DFT results

## half-Heusler LiZnN(110)/zinc-blende ZnTe(110) interface
r2SCAN+rVV10 results
work of separation W$_{sep}$: 0.89 J/m2
shortest nearest-neighbor distance across the interface: 1.93 angstrom
interfacial dipole: -1.07 eV

## Ba(110) on TiN(001) (rock salt structure)
r2SCAN+rVV10 results
work of separation W$_{sep}$: 0.94 J/m2
work of adhesion (limited to the metal's work of cohesion): 0.80 J/m2
equilibrium contact angle: 0 degrees
interface distance d$_{int}$: 2.74 angstrom

## P42/mnm TiO2(100) on P-421m AgYTe2(100)
r2SCAN+rVV10 results
work of separation W$_{sep}$: 0.73 J/m2
shortest nearest-neighbor distance across the interface: 2.16 angstrom
interfacial dipole: -0.19 eV

## rhombohedral AgScO$_{2}$(01$\bar{1}$2)/rhombohedral NaRhO$_{2}$(10$\bar{1}$4) interface
r2SCAN+rVV10 results
work of separation W$_{sep}$: 2.08 J/m2
shortest nearest-neighbor distance across the interface: 2.02 angstrom
interfacial dipole: 0.59 eV